tetragonal In₂Pt₂IrSc₅ in P4/mbm, #127, iridium-193 Mössbauer spectra | r²SCAN | quadrupole splitting (Ir) 1.32 mm/s | field gradient Vzz (Ir) 8.58 ×10²¹ V/m² | field gradient's asymmetry (Ir) 0.00
tetragonal GaIrRhHf in I4̄m2, #119, iridium-193 Mössbauer spectra | r²SCAN | quadrupole splitting (Ir) 1.52 mm/s | field gradient Vzz (Ir) 9.85 ×10²¹ V/m² | field gradient's asymmetry (Ir) 0.00
TiAuB in Cmcm, 197Au Mössbauer spectrum | r²SCAN | quadrupole splitting (Au) -1.31 mm/s | field gradient Vzz (Au) -12.3 ×10²¹ V/m² | field gradient's asymmetry (Au) 0.13
AgAuNb2S4 in P-3m1, 197Au Mössbauer spectrum | r²SCAN | quadrupole splitting (Au) -4.32 mm/s | field gradient Vzz (Au) -40.7 ×10²¹ V/m² | field gradient's asymmetry (Au) 0.00
AuBi2As in R3m, 197Au Mössbauer spectrum | r2SCAN+rVV10 | quadrupole splitting (Au) -0.72 mm/s | field gradient Vzz (Au) -6.82 ×10²¹ V/m² | field gradient's asymmetry (Au) 0.00
LaMgAu2Ga in I-4m2, 197Au Mössbauer spectrum | r²SCAN | quadrupole splitting (Au) 1.62 mm/s | field gradient Vzz (Au) 13.2 ×10²¹ V/m² | field gradient's asymmetry (Au) 0.99
monoclinic AuCu₃Pt in C2/c, #15, gold-197 Mössbauer spectra | r²SCAN | quadrupole splitting (Au) -1.56 mm/s | field gradient Vzz (Au) -13.4 ×10²¹ V/m² | field gradient's asymmetry (Au) 0.79
TlAg2AuBr6 in P1, 197Au Mössbauer spectrum | r2SCAN+rVV10 | quadrupole splitting (Au) -0.39 mm/s | field gradient Vzz (Au) -3.52 ×10²¹ V/m² | field gradient's asymmetry (Au) 0.47
La2Y2Au3 in I213, 197Au Mössbauer spectrum | r²SCAN | quadrupole splitting (Au) 2.32 mm/s | field gradient Vzz (Au) 21.8 ×10²¹ V/m² | field gradient's asymmetry (Au) 0.11
tetragonal In₄AuPd₃Ba₂ in P4̄m2, #115, gold-197 Mössbauer spectra | r²SCAN | quadrupole splitting (Au) 2.35 mm/s | field gradient Vzz (Au) 22.2 ×10²¹ V/m² | field gradient's asymmetry (Au) 0.00
HfRhIrAl in I-4m2, 193Ir Mössbauer spectrum | r²SCAN | quadrupole splitting (Ir) 1.09 mm/s | field gradient Vzz (Ir) 7.04 ×10²¹ V/m² | field gradient's asymmetry (Ir) 0.00
tetragonal Au₄Mg₂YCa in P4/mmm, #123, gold-197 Mössbauer spectra | r²SCAN | quadrupole splitting (Au) -0.24 mm/s | field gradient Vzz (Au) -2.01 ×10²¹ V/m² | field gradient's asymmetry (Au) 0.84
Cr2IrB2 in Cmcm, 193Ir Mössbauer spectrum | r²SCAN | quadrupole splitting (Ir) 2.69 mm/s | field gradient Vzz (Ir) 17.4 ×10²¹ V/m² | field gradient's asymmetry (Ir) 0.12
Ca2AgAuP2 in P-6m2, 197Au Mössbauer spectrum | r²SCAN | quadrupole splitting (Au) 5.30 mm/s | field gradient Vzz (Au) 50.0 ×10²¹ V/m² | field gradient's asymmetry (Au) 0.00
Ca2Ni3IrSi4 in P-4m2, 193Ir Mössbauer spectrum | r²SCAN | quadrupole splitting (Ir) 0.03 mm/s
orthorhombic ZnIrY₂ in Amm2, #38, iridium-193 Mössbauer spectra | r²SCAN | quadrupole splitting (Ir) 2.51 mm/s | field gradient Vzz (Ir) 16.2 ×10²¹ V/m² | field gradient's asymmetry (Ir) 0.15
NiAuAl in I4mm, 197Au Mössbauer spectrum | r²SCAN | quadrupole splitting (Au) -1.37 mm/s | field gradient Vzz (Au) -13.0 ×10²¹ V/m² | field gradient's asymmetry (Au) 0.00
hexagonal Zn₃AuIrNiZr₃ in P6̄, #174, iridium-193 Mössbauer spectra | r²SCAN | quadrupole splitting (Ir) 6.11 mm/s | field gradient Vzz (Ir) 39.6 ×10²¹ V/m² | field gradient's asymmetry (Ir) 0.00
orthorhombic IrF₄ in P2₁2₁2₁, #19, iridium-193 Mössbauer spectra | r²SCAN | quadrupole splitting (Ir) -3.79 mm/s | field gradient Vzz (Ir) -24.4 ×10²¹ V/m² | field gradient's asymmetry (Ir) 0.17
LaPtAuIn2 in P4/nmm, 197Au Mössbauer spectrum | r²SCAN | quadrupole splitting (Au) -0.58 mm/s | field gradient Vzz (Au) -5.50 ×10²¹ V/m² | field gradient's asymmetry (Au) 0.00
monoclinic IrCdLa₂O₆ in P2₁/c, #14, iridium-193 Mössbauer spectra | r²SCAN | quadrupole splitting (Ir) -4.68 mm/s | field gradient Vzz (Ir) -30.3 ×10²¹ V/m² | field gradient's asymmetry (Ir) 0.13
Sr2PdAuSb2 in P-6m2, 197Au Mössbauer spectrum | r2SCAN+rVV10 | quadrupole splitting (Au) 3.63 mm/s | field gradient Vzz (Au) 34.2 ×10²¹ V/m² | field gradient's asymmetry (Au) 0.00
BaPdAu in P-6m2, 197Au Mössbauer spectrum | r²SCAN | quadrupole splitting (Au) 3.15 mm/s | field gradient Vzz (Au) 29.7 ×10²¹ V/m² | field gradient's asymmetry (Au) 0.00
monoclinic Sn₃IrLa₂ in Cm, #8, iridium-193 Mössbauer spectra | r²SCAN | quadrupole splitting (Ir) 1.96 mm/s | field gradient Vzz (Ir) 11.1 ×10²¹ V/m² | field gradient's asymmetry (Ir) 0.97
orthorhombic IrRuCa₂Ge₂ in Ibam, #72, iridium-193 Mössbauer spectra | r²SCAN | quadrupole splitting (Ir) 2.49 mm/s | field gradient Vzz (Ir) 14.0 ×10²¹ V/m² | field gradient's asymmetry (Ir) 0.99
Cs6Au2ICl3 in C2/m, 197Au Mössbauer spectrum | r2SCAN+rVV10 | quadrupole splitting (Au) 0.19 mm/s | field gradient Vzz (Au) 1.73 ×10²¹ V/m² | field gradient's asymmetry (Au) 0.37
rhombohedral Sn₃InAu₃ in R3̄, #148, gold-197 Mössbauer spectra | r²SCAN | quadrupole splitting (Au) 1.23 mm/s | field gradient Vzz (Au) 10.8 ×10²¹ V/m² | field gradient's asymmetry (Au) 0.65
tetragonal Zn₅AuCu₄ in P4/mmm, #123, gold-197 Mössbauer spectra | r²SCAN | quadrupole splitting (Au) 0.08 mm/s
rhombohedral IrI₃ in R3̄, #148, iridium-193 Mössbauer spectra | r2SCAN+rVV10 | quadrupole splitting (Ir) 0.60 mm/s | field gradient Vzz (Ir) 3.90 ×10²¹ V/m² | field gradient's asymmetry (Ir) 0.00
tetragonal InAu₂Ho₂ in P4/mbm, #127, gold-197 Mössbauer spectra | r²SCAN | quadrupole splitting (Au) 2.19 mm/s | field gradient Vzz (Au) 19.2 ×10²¹ V/m² | field gradient's asymmetry (Au) 0.70
triclinic C₁₄H₁₃AuClN₃ in P1̄, #2, gold-197 Mössbauer spectra | r2SCAN+rVV10 | quadrupole splitting (Au) -6.90 mm/s | field gradient Vzz (Au) -65.0 ×10²¹ V/m² | field gradient's asymmetry (Au) 0.08
tetragonal BiAu₂Y₅ in I4/mcm, #140, gold-197 Mössbauer spectra | r²SCAN | quadrupole splitting (Au) -2.17 mm/s | field gradient Vzz (Au) -19.3 ×10²¹ V/m² | field gradient's asymmetry (Au) 0.61